Calculated properties

| compound | system | method | remark | k∥-conserving fraction of electron reflection | electron band-switching probability on reflection |
|---|---|---|---|---|---|
| fcc Ir(100) surface covered by a thin Si3N4 layer quenched from the melt | layer coverage 47 nm⁻², mean over 2 configurations, surface supercell area 118 Å² | r²SCAN | not checked against measurements; a learned potential made the layer | 0.24 | 0.48 |
| annealed fcc Al(111) surface with 8.1 randomly deposited N atoms per nm² | averaged over 2 configurations, surface cell area 111 Å² | r²SCAN | not checked against measurements | 0.26 | 0.10 |
| fcc Rh(100) with 0.5 ML of Rh adatoms on random lattice sites | averaged over 2 configurations, surface cell area 116 Å² | r²SCAN | not checked against measurements | 0.30 | 0.47 |
| bcc Mo(211) under a thin melt-quenched Ru layer | layer of 33 atoms per nm², mean of 2 samples, 146 Å² surface cell | r²SCAN | not checked against measurements; a learned potential made the layer; so thin a layer can crystallize, which makes the result depend on the cell; the samples are probably one ordered structure | 0.54 | 0.36 |
| thin melt-and-quench TaN overlayer on the (110) surface of bcc W | layer coverage 44 nm⁻², mean over 2 configurations, surface supercell area 114 Å² | r²SCAN | not checked against measurements; a learned potential made the layer | 0.32 | 0.39 |
| C54 TiSi2(001) with one adsorbed Si atom per cell | 157 Å² surface cell, with a the shortest axis and c the longest | r²SCAN | not checked against measurements; the bare face reconstructs in this cell | 0.63 | 0.34 |
| fcc Cu(110) with a single Ti adatom per supercell | slab supercell with a 108 Å² surface area per side | r²SCAN | not checked against measurements; a lower electronic state was found but not used | 0.53 | 0.00 |
| Si-terminated fluorite NiSi2(111) with one surface Ni vacancy per cell | surface termination: first layer 0.78 Å above second layer ((Ni)), surface unit cell area 151 Å² | r²SCAN | not checked against measurements | 0.88 | 0.25 |
| (110) surface of body-centered cubic tungsten with 4.4 oxygen atoms per square nanometer randomly deposited and then annealed | averaged over 2 configurations, surface cell area 114 Å² | r²SCAN | not checked against measurements | 0.47 | 0.31 |
| hcp Ru(11-20) roughened by 0.25 monolayer of its own atoms on random lattice sites | mean of 2 samples, 80 Å² surface cell | r²SCAN | not checked against measurements | 0.55 | 0.55 |
| clean, flat fcc Ir(100) surface | slab supercell with a 118 Å² surface area per side | r²SCAN | not checked against measurements | 1 | 0.13 |
| fluorite-structured CoSi2(111)-Si surface with 1 S adatom/cell | surface termination: first layer 0.77 Å above second layer ((Co)), surface unit cell area 147 Å² | r²SCAN | not checked against measurements | 0.74 | 0.48 |
| Pmmn Cu3Al(100) under a thin melt-quenched TiN layer | layer of 43 atoms per nm², mean of 2 samples, 92 Å² surface cell, with the a axis shorter than b | r²SCAN | not checked against measurements; a learned potential made the layer; so thin a layer can crystallize, which makes the result depend on the cell | 0.40 | 0.68 |
| fcc Cu(100) under a thin melt-quenched SiO2 layer deposited with about 4 extra O atoms per nm² | layer coverage 42 nm⁻², mean over 2 configurations, surface supercell area 102 Å² | r²SCAN | not checked against measurements; a learned potential made the layer | 0.50 | 0.00 |
| thin melt-and-quench Al2O3 overlayer on the (110) surface of CsCl-type RuAl | layer coverage 50 nm⁻², mean over 2 configurations, surface supercell area 101 Å² | r²SCAN | not checked against measurements; a learned potential made the layer | 0.53 | 0.37 |
| Al-terminated L12 Al3Sc(100) with one adsorbed Cl atom per cell | 134 Å² surface cell | r²SCAN | not checked against measurements | 0.84 | 0.13 |
| CsCl-type NiAl(110) under a thin melt-quenched Al2O3 layer | layer of 48 atoms per nm², mean of 2 samples, 93 Å² surface cell | r²SCAN | not checked against measurements; a learned potential made the layer | 0.57 | 0.08 |
| fcc Rh(111) under a thin melt-quenched SiC layer | layer of 44 atoms per nm², mean of 2 samples, 100 Å² surface cell | r²SCAN | not checked against measurements; a learned potential made the layer | 0.40 | 0.48 |
| Pnma Rh2Si(010) under a thin melt-quenched TiN layer | layer coverage 45 nm⁻², mean over 2 configurations, surface supercell area 80 Å² | r²SCAN | not checked against measurements; a learned potential made the layer; so thin a layer can crystallize, which makes the result depend on the cell; a wider cell would probably scatter more | 0.68 | 0.56 |
| annealed fcc Ag(111) surface with 4.3 randomly deposited O atoms per nm² | averaged over 2 configurations, surface cell area 117 Å² | r²SCAN | not checked against measurements; some of the deposited atoms didn't stay | 0.29 | 0.00 |
| bcc W(100) under a monolayer of hexagonal BN | slab supercell with a 161 Å² surface area per side | r²SCAN | not checked against measurements; the bare face reconstructs in this cell | 0.70 | 0.41 |
| P-3m1 Pt2Al3(01-12) under a thin melt-quenched TiN layer | layer coverage 44 nm⁻², mean over 2 configurations, surface supercell area 151 Å² | r²SCAN | not checked against measurements; a learned potential made the layer; so thin a layer can crystallize, which makes the result depend on the cell | 0.50 | 0.57 |
| Al-terminated CsCl-type NiAl(100) with one adsorbed O atom per cell | 131 Å² surface cell | r²SCAN | not checked against measurements | 0.80 | 0.03 |
| Os2Al3-structured Ru2Al3(110) with 1 N adatom/cell | slab supercell with a 155 Å² surface area per side | r²SCAN | not checked against measurements | 0.64 | 0.40 |